According to HSE06, a near-interface V_As in a pseudomorphic In0.5Ga0.5P/GaAs(001) heterostructure (7.7 Å into the GaAs from interface 1, site bonded to 4 Ga) (remark: one site in one model; one charge is only metastable; this method missed its lab check) has a vertical level above valence band of GaAs (charge +2 to +1) of 0.42 eV, a relaxation energy after the vertical transition (charge +2 to +1) of 0.65 eV and a mass-weighted displacement ΔQ between the charge states (+2/+1) of 11.5 amu^½ Å.

At the HSE06 level, a gallium vacancy near the interface of an Al2O3 layer on the Ga-terminated GaAs(001) surface (9.0 Å into the GaAs from interface 2, the lower cation-terminated (001) face of GaAs against Al2O3, at a site bonded to 4 As) (remark: one site in one model; a metastable level; the defect moves or rebonds away from this site; not converged with the cell's size; this method missed its lab check; includes rebonding) shows a vertical level above valence band of GaAs (charge 0 to +1) of 0.43 eV, a relaxation energy after the vertical transition (charge 0 to +1) of 0.48 eV and a mass-weighted displacement ΔQ between the charge states (+1/0) of 11.3 amu^½ Å.